At the GGA-PBEsol level, TiNa₂Cs₂Te₄ [C222] (remark: doubtful) shows an average ε∞ of 4.736 and a n∞ (orientational average) of 2.176.
At the r²SCAN level, Al₂Ag₂Se₃Te [C2] ((001)-plane biaxial strain: -3%, cell clamped out of plane) shows an average ε∞ of 6.600 and a n∞ (orientational average) of 2.569.